First-principles data

[r2SCAN+rVV10] MoF6 on amorphous HfO2 with fluorine at 6.7 per nm², molecular adsorption, coverage 0.84 nm⁻² (remark: one small patch, and a learned potential made the glass; the surface is metastable, as it has a lower form; a bond of the surface opens): closest bonding distance of adsorbate F to surface Hf = 2.10 Å, closest bonding distance of adsorbate Mo to surface O = 1.77 Å, largest change in d(Mo–F) from the free to the adsorbed molecule = 0.273 Å